First-principles data

At the PBEsol, harmonic level, cubic CsNa2Sb (space group Fm-3m) (element: Na) shows a 1D u_rms (Na, 298 K, PBEsol) of 0.208 angstrom.